Calculated properties

compound  space group  system  functional  remark  energy of formation [eV]
Ge2BiGaTe5  R3m  neutral Ge vacancy (site 2 of 2), 36-atom cell, from the pure elements  r²SCAN  doubtful: it includes the strain energy of another functional's geometry  0.30
ScPd9Ag2  P4/mmm, #123  neutral V_Ag center, 24-atom cell, from the pure elements  GGA-PBEsol  -  1.62
Cd3InAlO6  R3m, #160  neutral V_Cd center (site 3 of 3), 33-atom cell, from the pure elements  AM05  doubtful: it includes the strain energy of another functional's geometry  5.09
Pt6PdSn  P4/mmm, #123  neutral V_Pt center (next to 4 Pd and 8 Pt), 32-atom cell, from the pure elements  HSE  doubtful: it includes the strain energy of another functional's geometry  1.68
Y3TiGa12  P4/mmm, #123  neutral N_i center, 32-atom cell, from the pure elements  LDA  doubtful: it includes the strain energy of another functional's geometry  -0.21
SrPt2Zn4  P42/mnm, #136  neutral V_Pt center, 28-atom cell, from the pure elements  HSE  doubtful: it includes the strain energy of another functional's geometry  2.02
Mg3Zn3S2Te4  Cm, #8  neutral Te_Zn center (site 2 of 3), 36-atom cell, from the pure elements  LDA  doubtful: it includes the strain energy of another functional's geometry  2.54
Sr2TiPd3As4  P-4m2  neutral Pd-on-Ti antisite, 40-atom cell, from the pure elements  vdW-DF3-opt2  doubtful: it includes the strain energy of another functional's geometry  0.56
HfVAl2  P4/mmm, #123  neutral C_i center, 32-atom cell, from the pure elements  LAK  doubtful: it includes the strain energy of another functional's geometry  0.34
TiV3O8  Pm, #6  neutral Vac_V center (site 1 of 3), 24-atom cell, from the pure elements  HSE  doubtful: it includes the strain energy of another functional's geometry  7.72
PdAg15  P-6m2, #187  neutral V_Ag center (site 1 of 5), 32-atom cell, Ag-rich  GGA-PBEsol  doubtful  0.84
Hf2GaN  R3m, #160  neutral V_Ga center, 28-atom cell, from the pure elements  PET-OMat-S (machine-learned potential)  -  2.45
Rb3K2AuBi2  R-3m, #166  neutral V_Au center, 32-atom cell, from the pure elements  AM05  doubtful: it includes the strain energy of another functional's geometry  1.28
MgRh4Al3  P4/mmm, #123  neutral V_Mg center, 32-atom cell, from the pure elements  HSE  doubtful: it includes the strain energy of another functional's geometry  3.08
Mg3Zn8Sn  P3m1, #156  neutral Zn_Mg center (next to 3 Mg, 1 Sn and 12 Zn), 36-atom cell, from the pure elements  PET-MAD-S 1.6 (machine-learned potential)  -  0.69
Y2Au2In  P4/mbm, #127  neutral V_Y center, 30-atom cell, from the pure elements  r2SCAN+SOC  -  3.29
UIrSn  P-62m, #189  neutral V_U center, 27-atom cell, from the pure elements  SevenNet-0 (machine-learned potential)  -  1.20
TlIO4  I41/a, #88  neutral V_O center, 24-atom cell, from the pure elements  GAM  -  -0.37
Ga7P4AsSb2  Cm  neutral Li interstitial, 28-atom cell, from the pure elements  MS0  doubtful: it includes the strain energy of another functional's geometry  0.59
Be12Au  I4/mmm, #139  neutral N_i center, 52-atom cell, Au-rich  r²SCAN  -  0.48
W3B2  P4/mbm, #127  neutral V_W center (4-fold site), 30-atom cell, W-rich  GGA-PBEsol  -  1.20
ordered LaPt2Ga1.5Al0.5  P-4m2, #115  neutral Pt_Ga center (4-fold site), 30-atom cell, from the pure elements  r2SCAN+rVV10  -  0.60
GaAl2BAs4  Pmm2, #25  neutral B_Ga center, 64-atom cell, from the pure elements  LDA  doubtful: it includes the strain energy of another functional's geometry  1.84
Y3AuAl3Si2  P31m, #157  neutral V_Al center, 54-atom cell, from the pure elements  rev-vdW-DF2  doubtful: it includes the strain energy of another functional's geometry  0.89